amorphous In2O3, In atom (bonded to 6 O; 3.34 Å from the defect) at interstitial H (charge -1; as a hydroxyl; nearest metals In at 2.6 Å, In at 2.7 Å, In at 2.8 Å, In at 2.9 Å and In at 2.9 Å); HSE06 on r2SCAN geometries (remark: such values missed their lab check, which had only other elements; a learned potential made the glass; it may ionize in a larger cell; metals trap two of the electrons, and in HSE06 such forms are almost never as stable as charge +1; includes a lasting rearrangement of the glass); C_Q(¹¹⁵In) -145 MHz
amorphous indium gallium zinc oxide with an atomic ratio of In:Ga:Zn = 5:1:6, In atom (with a share of the trapped electrons; neighbours O at 2.15, 2.17 and 2.18 Å; nearest metal Zn at 2.67 Å; 4.34 Å from the defect) at interstitial H (charge -1; as a hydroxyl; nearest metals In at 2.6 Å, In at 2.7 Å, In at 2.7 Å, Zn at 2.8 Å and Ga at 2.9 Å); HSE06 on r2SCAN geometries (remark: such values missed their lab check, which had only other elements; a learned potential made the glass; metals trap two of the electrons, and in HSE06 such forms are almost never as stable as charge +1; includes a lasting rearrangement of the glass); C_Q(¹¹⁵In) 391 MHz; quadrupolar asymmetry 0.83
amorphous indium gallium zinc oxide with an atomic ratio of In:Ga:Zn = 2:1:1, In atom (bonded to 6 O at 2.13 to 2.34 Å), defect-free quenched configuration #3; r2SCAN with semicore states (remark: such values missed their lab check, which had only other elements; a learned potential made the glass); C_Q(¹¹⁵In) 231 MHz
am-InGaZnO4, In atom (bonded to 5 O; to 6 O without the defect; 2.37 Å from the defect) at an O vacancy (charge +2; the missing O was bonded to 3 In and 1 Ga; nearest metals In at 2.2 Å, Ga at 2.4 Å, In at 2.4 Å, In at 2.6 Å and Ga at 3.4 Å); LAK on r2SCAN geometries (remark: such values missed their lab check, which had only other elements; a learned potential made the glass); C_Q(¹¹⁵In) 107 MHz